monoclinic Ba2YbAg5S6 [C2/m, monoclinic] by r²SCAN -> energy of formation -1.18 eV per atom
orthorhombic Ca3Ni6Sb4As2 [Immm, orthorhombic] by r²SCAN -> states at Fermi level with spin-orbit coupling 0.48 per eV per atom
rhombohedral Nb6W [R-3, rhombohedral] by r²SCAN -> energy of formation -0.01 eV per atom
orthorhombic MgAlVS4 [Imma, orthorhombic] by r²SCAN -> electron mass (along a) 0.33 m_e, electron mass (along b) 1.6 m_e, electron mass (along c) 19 m_e